Crystal & Case & Method & Remark & Result \\
\hline
an O vacancy with added F near the interface of amorphous HfO2 on amorphous SiO2 & 0.3 Å into the amorphous HfO2 from interface 1 & HSE06 & one site in one model; its depth differs with its charge & net spin moment (charge state +1) 0.00 μB; length of the F atom's shortest bond, to Si (charge state +1) 1.629 Å; intrinsic atomic orbital (IAO) charge of the F atom (charge state +1) -0.49 e \\
double S vacancy on adjacent sites of the same plane in free-standing monolayer 1T-SnS$_{2}$ & - & HSE06 & the same atoms are lower as another defect; such sites, shapes and spins missed their lab check & net spin moment (charge +2) 0.0 μB; net spin moment (charge +1) 1 μB; net spin moment (charge 0) 0.0 μB; net spin moment (charge -1) 1 μB; net spin moment (charge -2) 0.0 μB \\